Calculated properties

1. TiRhCu₂Al₈ in No. 89: HSE12s density of electronic states g(E) within roughly 0.4 eV on either side of the Fermi level 0.374 states/eV per atom
2. RbK₂Cu₃P₂ in No. 166: GGA-PBEsol (remark: doubtful) static relative permittivity 12
3. CaAuZn₃ in No. 107: vdW-DF2 density of electronic states g(E) within roughly 0.2 eV on either side of the Fermi level 0.496 states/eV per atom
4. SnPb₂SiO₈ in No. 71: SevenNet-l3i5 (machine-learned potential) wavenumber of the lowest-lying optical phonon at the Brillouin zone centre (negative if imaginary) 59.47 cm-1
5. Zn₂Cd₂Se₂TeS in No. 1: AM05 computed electronic band gap 0.9 eV
6. Mg6HfO8 in Fm-3m: r²SCAN (remark: doubtful) direction-averaged hole mass m_h (harmonic mean) 1.950 mₑ
7. ordered CdSe₀.₅S₀.₅ in No. 115, 3 + 3 superlattice: AM05 atomic volume 27 A^3/atom
8. CaSc₂TiO₆ in No. 148: DSH computed electronic band gap 7.0 eV
9. Ba2Zn3Al in Cm: HSE (remark: doubtful: it includes the strain energy of another functional's geometry) E_form -0.2 eV per atom
10. In₅ScN₆ in No. 157: GFN1-xTB (tight binding) (remark: without LO-TO splitting) highest phonon wavenumber at q = 0 (without LO–TO splitting) 543 cm-1
11. YLiSe₂ in No. 164: DFT-LDA E_form -1.7 eV per atom
12. Hg5S4Te in I-4m2: GGA-PBEsol (remark: without LO-TO splitting) highest phonon wavenumber at q = 0 (without LO–TO splitting) 257 cm-1
13. SrSbNO2 in Ima2: r²SCAN atomic volume 13 A^3/atom
14. Ga2Sc2BN5 in Imm2: HSE (remark: without LO-TO splitting) highest phonon wavenumber at q = 0 (without LO–TO splitting) 908 cm-1
15. SeTe2 in P1, +0.5% biaxial strain in the (001) plane: HSE06+D3 computed E_g (direct) 1.274 eV, E_strained − E_unstrained 0.184 meV per atom, avg. in-plane stress (+ = tension) 0.218 GPa
16. LiNCO in Cmcm: HSE06+D3(BJ) computed electronic band gap 5.9 eV